crystal & symmetry & theory & hole conductivity effective mass (directional harmonic mean) [m₀] \\
\hline
MgSTe$_{3}$Zn$_{3}$ & No. 6 & HSE06 hybrid DFT & 0.301 \\